1. CBr4 (space group I-42m), at 3 GPa: SCAN+rVV10 theoretical direct band gap 2.836 eV
2. Co2 Fe3 Ir1 Rh2 (space group Fmmm): SOGGA (remark: doubtful: it includes the strain energy of another functional's geometry) enthalpy of formation 0.03 eV atom⁻¹